* AsGaInN (#24): r²SCAN lattice constant a 5.326 Å, lattice constant b 5.369 Å, lattice constant c 10.47 Å
* lutetium orthoniobate (LuNbO₄) (#13), (001)-oriented surface, slab thickness = 5.2 Å: GGA-PBEsol surface energy 0.96 J/m²